DFT results

Mg2Zn2S3Te in Cm, (010) surface, 6.0 Å film by DFT-PBEsol → surface energy 0.45 J m-2
MgCa2S3 (010) in Immm, No. 71, d_slab = 13.8 Å by DFT-PBEsol → surface energy 0.45 J m-2
AlNiPdHf (10-10) in P63mc, No. 186, d_slab = 10.8 Å by DFT-HSE06 (remark: doubtful: it includes the strain energy of another functional's geometry) → surface energy 2.33 J m-2
Cu8AuNi2 (001) in C2/m, No. 12, d_slab = 5.5 Å by r2SCAN+rVV10 (remark: doubtful: it includes the strain energy of another functional's geometry) → surface energy 2.54 J m-2
Cu4PdY5 (110) in P4/mmm, No. 123, d_slab = 4.9 Å by PET-OMAD-S (machine-learned potential) → surface energy 0.93 J m-2
Cd4SSe3 in C2/m, (010) surface, 7.9 Å film by DFT-HSE06 (remark: doubtful: it includes the strain energy of another functional's geometry) → surface energy 0.47 J m-2
Sn2Ag2Ba (100) in I4/mmm, No. 139, d_slab = 9.6 Å by MS-B86bl (remark: doubtful: it includes the strain energy of another functional's geometry) → surface energy 0.67 J m-2
In2NiPd (110) in Fm-3m, No. 225, d_slab = 9.0 Å by DFT-HSE06 (remark: doubtful: it includes the strain energy of another functional's geometry) → surface energy 0.94 J m-2